Computed values

1. RuO2 in P42/mnm, -2.25% biaxial strain in the (001) plane, other dimensions held: GGA-PBEsol minimum optical phonon frequency ω_min at the Γ point (imaginary modes negative) 148.6 cm⁻¹